Simulation summary

Compound; Method; Remark; Result
GaAs0.5P0.5/Zn0.75Mg0.25S0.25Se0.75 interface on a (110) Ge substrate; HSE06 + spin-orbit coupling; -; "valence band discontinuity ΔEv (positive if higher in GaAs0.5P0.5) 1.13 eV; calculated energy gap of GaAs0.5P0.5 1.64 eV; calculated energy gap of Zn0.75Mg0.25S0.25Se0.75 2.71 eV"
β-Al0.75In0.25GaO3/β-Al1.5Ga0.5O3 interface on a (001) β-Al1.25In0.25Ga0.5O3 substrate; a dielectric-dependent hybrid + spin-orbit coupling; this method failed a lab check: barrier for holes; valence band discontinuity ΔEv (positive if higher in β-Al0.75In0.25GaO3) 0.267 eV
β-Al0.25In0.25Ga1.5O3/β-AlGaO3 interface on a (−201) β-Al0.5Ga1.5O3 substrate; a dielectric-dependent hybrid + spin-orbit coupling; this method failed a lab check: barrier for holes; valence band discontinuity ΔEv (positive if higher in β-Al0.25In0.25Ga1.5O3) 0.357 eV
InAs0.375P0.625/Si0.125Ge0.75Sn0.125 on In0.375Ga0.625As(110); HSE06 + spin-orbit coupling; -; "valence band discontinuity ΔEv (positive if higher in InAs0.375P0.625) -0.669 eV; calculated energy gap of InAs0.375P0.625 0.987 eV; calculated energy gap of Si0.125Ge0.75Sn0.125 0.366 eV"
β-Al0.25Ga1.75O3/β-AlIn0.25Ga0.75O3 interface on a (010) β-Al0.25Ga1.75O3 substrate; a dielectric-dependent hybrid + spin-orbit coupling; this method failed a lab check: barrier for holes; valence band discontinuity ΔEv (positive if higher in β-Al0.25Ga1.75O3) 0.128 eV
La0.5Bi0.5GaO3/La0.5Y0.5GaO3 interface on a (001) La0.5Y0.5GaO3 substrate; a dielectric-dependent hybrid + spin-orbit coupling; -; "valence band discontinuity ΔEv (positive if higher in La0.5Bi0.5GaO3) 0.955 eV; calculated energy gap of La0.5Bi0.5GaO3 3.99 eV; calculated energy gap of La0.5Y0.5GaO3 6.12 eV"
β-In0.5Ga1.5O3/β-Al0.75In0.25GaO3 on β-In0.25Ga1.75O3(010); a dielectric-dependent hybrid + spin-orbit coupling; this method failed a lab check: barrier for holes; valence band discontinuity ΔEv (positive if higher in β-In0.5Ga1.5O3) -0.0130 eV
GaAs0.6875P0.3125/Ge interface on a (110) Ge substrate; HSE06 + spin-orbit coupling; -; "valence band discontinuity ΔEv (positive if higher in GaAs0.6875P0.3125) -0.671 eV; calculated energy gap of GaAs0.6875P0.3125 1.51 eV; calculated energy gap of Ge 0.716 eV"
PbTiO3/SrSnO3 on GdScO3(001); a dielectric-dependent hybrid + spin-orbit coupling; -; "valence band discontinuity ΔEv (positive if higher in PbTiO3) 1.84 eV; calculated energy gap of PbTiO3 2.42 eV; calculated energy gap of SrSnO3 4.50 eV"
Ge/Al0.5Ga0.5As0.5P0.5 interface on a (110) GaAs substrate; HSE06 + spin-orbit coupling; -; "valence band discontinuity ΔEv (positive if higher in Ge) 1.07 eV; calculated energy gap of Ge 0.711 eV; calculated energy gap of Al0.5Ga0.5As0.5P0.5 1.98 eV"
β-Al0.5Ga1.5O3/β-Al1.5Ga0.5O3 interface on a (001) β-Al0.5Ga1.5O3 substrate; a dielectric-dependent hybrid + spin-orbit coupling; this method failed a lab check: barrier for holes; valence band discontinuity ΔEv (positive if higher in β-Al0.5Ga1.5O3) 0.270 eV
β-In0.25Ga1.75O3/β-Al1.5Ga0.5O3 on β-Al0.25Ga1.75O3(010); a dielectric-dependent hybrid + spin-orbit coupling; this method failed a lab check: barrier for holes; valence band discontinuity ΔEv (positive if higher in β-In0.25Ga1.75O3) 0.104 eV
Ge/GaAs0.5Sb0.5 interface on a (110) GaAs0.8125Sb0.1875 substrate; HSE06 + spin-orbit coupling; -; "valence band discontinuity ΔEv (positive if higher in Ge) 0.0821 eV; calculated energy gap of Ge 0.429 eV; calculated energy gap of GaAs0.5Sb0.5 0.843 eV"
In0.125Al0.3125Ga0.5625As/ZnSe interface on a (110) Ge substrate; HSE06 + spin-orbit coupling; -; "valence band discontinuity ΔEv (positive if higher in In0.125Al0.3125Ga0.5625As) 0.893 eV; calculated energy gap of In0.125Al0.3125Ga0.5625As 1.58 eV; calculated energy gap of ZnSe 2.32 eV"
β-Al0.25In0.25Ga1.5O3/β-Al1.5In0.25Ga0.25O3 interface on a (010) β-Al0.25In0.25Ga1.5O3 substrate; a dielectric-dependent hybrid + spin-orbit coupling; this method failed a lab check: barrier for holes; valence band discontinuity ΔEv (positive if higher in β-Al0.25In0.25Ga1.5O3) 0.196 eV
AgNbO3/CaSnO3 interface on a (001) GdScO3 substrate; a dielectric-dependent hybrid + spin-orbit coupling; -; "valence band discontinuity ΔEv (positive if higher in AgNbO3) 1.54 eV; calculated energy gap of AgNbO3 2.27 eV; calculated energy gap of CaSnO3 4.95 eV"
PbTiO3/SrZr0.5Sn0.5O3 interface on a (001) GdScO3 substrate; a dielectric-dependent hybrid + spin-orbit coupling; -; "valence band discontinuity ΔEv (positive if higher in PbTiO3) 1.76 eV; calculated energy gap of PbTiO3 2.42 eV; calculated energy gap of SrZr0.5Sn0.5O3 6.88 eV"
β-Al0.25In0.25Ga1.5O3/β-AlIn0.5Ga0.5O3 interface on a (−201) β-AlIn0.5Ga0.5O3 substrate; a dielectric-dependent hybrid + spin-orbit coupling; this method failed a lab check: barrier for holes; valence band discontinuity ΔEv (positive if higher in β-Al0.25In0.25Ga1.5O3) -0.0570 eV
Al0.8125Ga0.1875N/In0.125Ga0.875N interface on a (0001) GaN substrate; HSE06 + spin-orbit coupling; this method failed a lab check: barrier for holes; valence band discontinuity ΔEv (positive if higher in Al0.8125Ga0.1875N) -0.563 eV
In0.125Al0.75Ga0.125N/AlN on Al0.25Ga0.75N(0001); HSE06 + spin-orbit coupling; this method failed a lab check: barrier for holes; valence band discontinuity ΔEv (positive if higher in In0.125Al0.75Ga0.125N) 0.197 eV
β-Al0.5In0.25Ga1.25O3/β-Al1.5In0.25Ga0.25O3 interface on a (010) β-Al0.5In0.25Ga1.25O3 substrate; a dielectric-dependent hybrid + spin-orbit coupling; this method failed a lab check: barrier for holes; valence band discontinuity ΔEv (positive if higher in β-Al0.5In0.25Ga1.25O3) 0.269 eV
In0.375Al0.625P0.9375Sb0.0625/ZnS0.4375Te0.5625 interface on a (110) GaAs substrate; HSE06 + spin-orbit coupling; -; "valence band discontinuity ΔEv (positive if higher in In0.375Al0.625P0.9375Sb0.0625) -0.161 eV; calculated energy gap of In0.375Al0.625P0.9375Sb0.0625 1.91 eV; calculated energy gap of ZnS0.4375Te0.5625 2.04 eV"
GaAs/MgS interface on a (110) GaAs substrate; HSE06 + spin-orbit coupling; -; "valence band discontinuity ΔEv (positive if higher in GaAs) 2.69 eV; calculated energy gap of GaAs 1.30 eV; calculated energy gap of MgS 4.53 eV"
GaAs0.6875P0.3125/ZnS0.625Te0.375 on Ge(110); HSE06 + spin-orbit coupling; -; "valence band discontinuity ΔEv (positive if higher in GaAs0.6875P0.3125) 0.424 eV; calculated energy gap of GaAs0.6875P0.3125 1.51 eV; calculated energy gap of ZnS0.625Te0.375 1.99 eV"
PbTiO3/CaSnO3 interface on a (001) GdScO3 substrate; a dielectric-dependent hybrid + spin-orbit coupling; -; "valence band discontinuity ΔEv (positive if higher in PbTiO3) 1.86 eV; calculated energy gap of PbTiO3 2.43 eV; calculated energy gap of CaSnO3 4.93 eV"
Zn0.5Cd0.5S/AlP on GaAs0.25P0.75(110); HSE06 + spin-orbit coupling; -; "valence band discontinuity ΔEv (positive if higher in Zn0.5Cd0.5S) -0.525 eV; calculated energy gap of Zn0.5Cd0.5S 2.57 eV; calculated energy gap of AlP 2.23 eV"
SrTiO3/NaSbO3 interface on a (001) LaAl0.75Ga0.25O3 substrate; a dielectric-dependent hybrid + spin-orbit coupling; -; "valence band discontinuity ΔEv (positive if higher in SrTiO3) 1.20 eV; calculated energy gap of SrTiO3 3.66 eV; calculated energy gap of NaSbO3 3.94 eV"
AlAs0.375Sb0.625/Si0.125Ge0.75Sn0.125 interface on a (110) In0.42Ga0.58As substrate; HSE06 + spin-orbit coupling; -; "valence band discontinuity ΔEv (positive if higher in AlAs0.375Sb0.625) -0.581 eV; calculated energy gap of AlAs0.375Sb0.625 1.12 eV; calculated energy gap of Si0.125Ge0.75Sn0.125 0.273 eV"
Ba0.5Ca0.5HfO3/KNbO3 interface on a (001) Ba0.5Ca0.5HfO3 substrate; a dielectric-dependent hybrid + spin-orbit coupling; -; "valence band discontinuity ΔEv (positive if higher in Ba0.5Ca0.5HfO3) -0.673 eV; calculated energy gap of Ba0.5Ca0.5HfO3 6.05 eV; calculated energy gap of KNbO3 2.73 eV"
GaN/In0.25Al0.5625Ga0.1875N interface on a (0001) GaN substrate; HSE06 + spin-orbit coupling; this method failed a lab check: barrier for holes; valence band discontinuity ΔEv (positive if higher in GaN) 0.0619 eV
CaSnO3/PbSn0.75Ti0.25O3 interface on a (001) GdScO3 substrate; a dielectric-dependent hybrid + spin-orbit coupling; -; "valence band discontinuity ΔEv (positive if higher in CaSnO3) -1.38 eV; calculated energy gap of CaSnO3 4.95 eV; calculated energy gap of PbSn0.75Ti0.25O3 3.34 eV"
NaSbO3/BiGaO3 on CaTiO3(001); a dielectric-dependent hybrid + spin-orbit coupling; -; "valence band discontinuity ΔEv (positive if higher in NaSbO3) -1.92 eV; calculated energy gap of NaSbO3 3.93 eV; calculated energy gap of BiGaO3 3.49 eV"